| formula | symmetry | theory | remark | formation energy [eV/atom] |
|---|---|---|---|---|
| MgBeAsH | P3m1 | DFT (PBEsol) | - | -0.26 |
| TiPdGe | #189 | r2SCAN+rVV10 | - | -0.73 |
| LiYTe2 | R-3m | rSCAN | doubtful: it includes the strain energy of another functional's geometry | -1.54 |
| Zr2MoC2N | #164 | hybrid DFT (HSE06) | doubtful: it includes the strain energy of another functional's geometry | -0.97 |
| In6P3Sb2As | C2/m | DFT (r2SCAN) | - | -0.08 |
| Ti3NbC3N | Amm2 | DFT (PBEsol) | - | -1.12 |
| LaIr2B2C | #139 | MACE-MPA-0 (machine-learned potential) | - | -0.60 |
| Ba3Sc2ZrSO8 | C2/m | MACE-MPA-0 (machine-learned potential) | - | -2.97 |
| Ge2C3 | #12 | rev-vdW-DF2 | - | 0.97 |
| Al6GaN3As4 | #160 | DFT (r2SCAN) | - | -0.53 |
| Hf2ZrTe5Se | #8 | DFT-LDA | doubtful: it includes the strain energy of another functional's geometry | -0.90 |
| LaZn2Sb | #123 | MS-B86bl | doubtful: it includes the strain energy of another functional's geometry | -0.43 |
| K2CaZn2Te4 | #12 | DFT (r2SCAN) | - | -1.12 |
| GeSSe | #11 | rev-vdW-DF2 | - | -0.22 |
| TiGe2 | #139 | rSCAN | - | -0.22 |
| BaAgZnAs2 | #119 | hybrid DFT (HSE06) | doubtful: it includes the strain energy of another functional's geometry | -0.61 |